crystal; symmetry; case; method; remark; result
bare W(110); -; "reaction Hf(NMe2)4 → C8H23HfN4* + H* (by C-H scission; Hf(NMe2)4 = tetrakis(dimethylamido)hafnium) at a full inhibitor layer of methanesulfonic acid (bound by MeSO3H → CH3SO3* + ½ H2; 6.1 per nm²), 1.48 nm² cell"; r2SCAN+rVV10; "an inhibitor lifts off the surface, over an unknown barrier; an unconfirmed saddle; includes a rearrangement of the surface; the inhibitors move aside, over an unknown barrier"; "QTAIM charge of the reacting W atom at the transition state 0.17 e; QTAIM charge of the reacting C atom at the transition state 0.59 e; QTAIM charge of the reacting H atom at the transition state -0.26 e"
glassy Ga2O3; -; "Ga atom (with a share of the trapped electrons; neighbours O at 1.89, 1.89 and 1.92 Å; nearest metal Ga at 2.44 Å; 2.37 Å from the defect) at interstitial H (charge -1; as a hydroxyl; nearest metals Ga at 2.4 Å, Ga at 2.5 Å, Ga at 2.5 Å, Ga at 2.6 Å and Ga at 2.7 Å)"; LAK on r2SCAN geometries; "such values missed their lab check; a learned potential made the glass; metals trap two of the electrons, and in HSE06 such forms are almost never as stable as charge +1; includes a lasting rearrangement of the glass"; "⁷¹Ga QCC (C_Q) -33.3 MHz; asymmetry parameter η of the electric field gradient tensor 0.30"
one Ni atom on free-standing monolayer 1T-TiS2 with two S vacancies, one in each face and as close as they can be; -; -; rev-vdW-DF2 on r2SCAN+rVV10 geometries; "not checked against measurements; the empty opening is metastable; a trap on the path costs more to leave"; penetration barrier through the sheet from the landing site 1.07 eV
Si dangling bond with two C back-bonds and one N back-bond near the nitridated SiO2/4H-SiC(11-20) interface; -; 0.6 Å into the 4H-SiC from interface 1, total charge 0, reaction: Si• + NH3 → Si-NH2 + H; r2SCAN + transition-state theory with a kT/h prefactor; "one path at one site in one model; the bonds that change differ from those named; not checked against measurements"; "lg(kf/s⁻¹), ZPE-corrected, at 125 °C 0.4; lg(kf/s⁻¹), ZPE-corrected, at 400 °C 5.7; log10(k_rev/s⁻¹) with zero-point energy correction at 125 °C 9.7; log10(k_rev/s⁻¹) with zero-point energy correction at 400 °C 11.2"
HfZrO4; Pc; Al on Hf's site next to F on O's site, an ordered alloy, in its lowest form at each charge; hybrid DFT (HSE06); not checked against measurements; "(2-/-) CTL above the VBM 5.47 eV; pressure derivative of the (-1/-2) level position above the valence-band maximum 16 meV/GPa; d(EC − ET)/dp, -1/-2 level -5 meV/GPa"
low-density non-crystalline InGaZnO4 (mass density 5.53 g/cm³); -; "O atom (bonded to 2 In, 1 Ga and 1 Zn; 2.98 Å from the defect) at an O vacancy holding two H (charge 0; as two H on metals; the missing O was bonded to 2 In and 2 Zn; nearest metals In at 2.0 Å, Zn at 2.2 Å, In at 2.3 Å, Zn at 2.5 Å and Zn at 3.5 Å)"; DFT (r2SCAN); "not checked against measurements; a learned potential made the glass; with the core hole its sign may differ"; "O 1s binding energy shift without final-state effects, relative to the O average in the defect-free film 0.62 eV; initial-state O 1s core-level binding energy shift relative to the same atom in the defect-free structure 0.22 eV"
wurtzite GaN; P63mc; P on Ga's site, charge +2, C3v symmetry, local vibrational mode: the 5th highest of 5, in a phonon gap; DFT (r2SCAN); -; "fractional contribution of the defect's phosphorus atom to the kinetic energy of the mode 0.30; fractional contribution to the mode's kinetic energy from the larger contributor of 2 nitrogen atoms 1.70 Å from the defect's phosphorus 0.12; fractional contribution to the mode's kinetic energy from the larger contributor of 2 nitrogen atoms 1.69 Å from the defect's phosphorus 0.09; kinetic energy distribution (KED) fraction for the more weakly contributing of 2 N atoms located 1.69 Å from the defect P 0.08; kinetic energy distribution (KED) fraction for the more weakly contributing of 2 N atoms located 1.70 Å from the defect P 0.08; angle between the c axis and the displacement of the defect P atom 13 degrees"
interstitial N at the coincidence interface of C54 TiSi2(001) with Ta-terminated WC-type TaN(0001); -; one solute atom per 1.38 nm², matched at 7:19 surface cells, rotated by 4.2°, TaN strained by -1.2% and -1.8%, with a the shortest axis and c the longest; DFT (r2SCAN); "not checked against measurements; an idealized interface, with no sites tried inside the TaN; the host has moments that may be an artifact; the conductor would break within itself first"; E_seg^FS, interstitial solute from bulk TiSi2 to the TaN fracture surface (negative = bound) -3.33 eV
gas-phase dissociative electron attachment e⁻ + Mo(NtBu)2Cl2 → Mo(NtBu)2Cl + Cl⁻; -; -; PBE0-D3(BJ)//ωB97X-D3(BJ); not checked against measurements; thermochemical onset at 0 K 0.69 eV
6-cation-layer unsupported (112) slab of anatase TiO2 (space group I41/amd); -; in-plane lattice relaxed, with areas as cut, bare; r2SCAN+rVV10; not checked against measurements; "average surface M–O_2c bond length 1.84 Å; mean QTAIM charge of surface O with 2 nearest-neighbour cations -1.07 e; average surface M–O_3c bond length 1.95 Å; mean QTAIM charge of surface O with 3 nearest-neighbour cations -1.15 e"
cubic yttria; -; antimony replacing yttrium (Sb_Y), charge +2, on the Y site with 6 O at 2.28 Å, atom: O with 1 Sb at 2.03 Å and 3 Y at 2.35 to 2.43 Å, 2.0 Å from the defect; DFT (r2SCAN); -; "ground-state q_Bader(O) -1.39 e; Δq_Bader(O) relative to the pristine bulk 0.08 e"
pristine NiAl(110); -; "surface Al atom (bonded to 6 Ni and 4 Al, and to Cl of the adsorbate; level with the adsorbate-free surface's top heavy atom; one of 2 alike) beside reacted SOCl2 (split into OS (on Al and Ni) and 2 × Cl (on Al and Ni)), coverage 1.08 per nm²"; RPBE ΔSCF on r2SCAN+rVV10 geometries; "its lab check passed, but had no case like this; other products may be lower"; Al 2p3/2 binding energy shift relative to the substrate peak 0.15 eV